compound & space group & theory & remark & HSE06 hole effective mass along the heaviest direction [m0] \\
\hline
ordered W$_{0.5}$Mo$_{0.5}$Se$_{2}$ & P-6m2, No. 187 & HSE06 & or more & 50 \\